{"formula": "a-Ga-Zn-O (cation ratio Ga:Zn = 5:1)", "case": "O atom (bonded to 3 Ga; 2.90 Å from the defect) at an O vacancy with one H 3.9 Å away (charge -1; as H on metal; the missing O was bonded to 2 Ga and 2 Zn; the metals nearest to the vacant site are Ga at 1.4 Å, Ga at 1.7 Å, Ga at 2.1 Å, Ga at 3.0 Å and Ga at 3.6 Å)", "xc": "LAK on r²SCAN geometries", "remark": "such values missed their lab check; a learned potential made the glass; metals trap two of the electrons", "¹⁷O NMR quadrupolar coupling parameter C_Q [MHz]": 6.16}
{"formula": "a-In-Ga-O (cation ratio In:Ga = 1:5)", "case": "O atom (bonded to 2 In and 1 Ga; 3.48 Å from the defect) at interstitial H (charge +1; as a hydroxyl; nearest metals Ga at 2.3 Å, Ga at 2.5 Å, Ga at 2.7 Å, In at 2.9 Å and In at 3.1 Å)", "xc": "LAK on r²SCAN geometries", "remark": "such values missed their lab check; a learned potential made the glass", "¹⁷O NMR quadrupolar coupling parameter C_Q [MHz]": 5.73}
{"formula": "amorphous In-Ga-Zn-O (In:Ga:Zn = 2:3:1)", "case": "O atom (neighbours Ga at 1.80 Å (which has 4 O), In at 2.09 Å (5 O), In at 2.15 Å (5 O); 3.24 Å from the defect) at an O vacancy (charge +2; the missing O was bonded to 2 Ga and 1 Zn; nearest metals Ga at 1.7 Å, Ga at 2.3 Å, Zn at 2.5 Å, Ga at 3.4 Å and Zn at 3.7 Å)", "xc": "r2SCAN", "remark": "such values missed their lab check; a learned potential made the glass; includes a lasting rearrangement of the glass", "¹⁷O NMR quadrupolar coupling parameter C_Q [MHz]": 5.14, "ηQ": 0.73}
{"formula": "a-Ga-Zn-O (cation ratio Ga:Zn = 2:1)", "case": "O atom (bonded to 2 Ga at 1.78 to 1.79 Å), defect-free, quenched sample 4", "xc": "r²SCAN with semicore states", "remark": "such values missed their lab check; a learned potential made the glass", "¹⁷O NMR quadrupolar coupling parameter C_Q [MHz]": 4.47}
{"formula": "a-In-Zn-O (cation ratio In:Zn = 5:1)", "case": "O atom (bonded to 3 In and 1 Zn; 3.85 Å from the defect) at interstitial H (charge -1; as H on metal; nearest metals In at 1.8 Å, In at 2.2 Å, In at 2.8 Å, In at 3.0 Å and In at 3.3 Å)", "xc": "r2SCAN", "remark": "such values missed their lab check; a learned potential made the glass; the structure isn't a minimum in HSE06; usually not the lowest form at this charge", "¹⁷O NMR quadrupolar coupling parameter C_Q [MHz]": 1.68, "ηQ": 0.62}
{"formula": "a-In-Ga-O (cation ratio In:Ga = 2:1)", "case": "O atom (bonded to 2 In and 2 Ga; 2.70 Å from the defect) at interstitial H (charge -1; as H on metal; nearest metals Ga at 1.7 Å, In at 2.2 Å, In at 2.8 Å, Ga at 2.9 Å and Ga at 3.1 Å)", "xc": "HSE06 on r²SCAN geometries", "remark": "such values missed their lab check; a learned potential made the glass; the structure isn't a minimum in HSE06; usually not the lowest form at this charge; the sign means little, as η is near 1", "¹⁷O NMR quadrupolar coupling parameter C_Q [MHz]": 3.06}
{"formula": "amorphous InGaZnO₄", "case": "O atom (bonded to 2 Ga and 1 Zn; 3.20 Å from the defect) at an O vacancy with one H 2.2 Å away (charge -1; as H on metal; the missing O was bonded to 1 Ga and 2 Zn; the metals nearest to the vacant site are Zn at 1.6 Å, Ga at 1.7 Å, Zn at 1.7 Å, Zn at 2.7 Å and Zn at 3.3 Å)", "xc": "LAK on r²SCAN geometries", "remark": "such values missed their lab check; a learned potential made the glass; it may ionize in a larger cell; metals trap two of the electrons, and in HSE06 such forms are almost never as stable as charge +1", "¹⁷O NMR quadrupolar coupling parameter C_Q [MHz]": 4.82}
{"formula": "a-Ga-Zn-O (cation ratio Ga:Zn = 1:2)", "case": "O atom (bonded to 1 Ga and 3 Zn at 1.88 to 2.09 Å), defect-free, quenched sample 6", "xc": "r²SCAN with semicore states", "remark": "such values missed their lab check; a learned potential made the glass", "¹⁷O NMR quadrupolar coupling parameter C_Q [MHz]": 1.59}
{"formula": "amorphous In-Ga-Zn-O (In:Ga:Zn = 3:2:1)", "case": "O atom (bonded to 1 In and 2 Ga; 3.45 Å from the defect) at interstitial H (charge +1; as a hydroxyl; nearest metals Ga at 2.5 Å, In at 2.6 Å, In at 2.8 Å, In at 3.1 Å and In at 3.3 Å)", "xc": "r2SCAN", "remark": "such values missed their lab check; a learned potential made the glass", "¹⁷O NMR quadrupolar coupling parameter C_Q [MHz]": -4.53, "ηQ": 0.79}
{"formula": "a-In-Zn-O (cation ratio In:Zn = 1:3)", "case": "O atom (bonded to 1 In and 2 Zn; 3.21 Å from the defect) at interstitial H (charge +1; as a hydroxyl; nearest metals Zn at 2.3 Å, Zn at 2.4 Å, In at 2.6 Å, In at 2.8 Å and In at 2.9 Å)", "xc": "HSE06 on r²SCAN geometries", "remark": "such values missed their lab check; a learned potential made the glass", "¹⁷O NMR quadrupolar coupling parameter C_Q [MHz]": -2.04}
{"formula": "amorphous In-Ga-Zn-O (In:Ga:Zn = 3:1:1)", "case": "O atom (bonded to 3 In and 1 Ga; 3.95 Å from the defect) at an O vacancy holding two H (charge 0; as two H on metals; the missing O was bonded to 2 In and 1 Ga; nearest metals In at 1.8 Å, Ga at 2.0 Å, In at 2.9 Å, Zn at 3.1 Å and In at 3.3 Å)", "xc": "HSE06 on r²SCAN geometries", "remark": "such values missed their lab check; a learned potential made the glass; includes a lasting rearrangement of the glass", "¹⁷O NMR quadrupolar coupling parameter C_Q [MHz]": -2.37}
{"formula": "amorphous In₂O₃", "case": "O atom (bonded to 4 In; 3.78 Å from the defect) at two interstitial H from a split H2 (charge 0; as one H on metal and a hydroxyl; the metals nearest to either H are In at 1.7 Å, In at 2.7 Å, In at 2.8 Å, In at 2.9 Å and In at 3.2 Å)", "xc": "r2SCAN", "remark": "such values missed their lab check; a learned potential made the glass; includes a lasting rearrangement of the glass", "¹⁷O NMR quadrupolar coupling parameter C_Q [MHz]": 1.21, "ηQ": 0.05}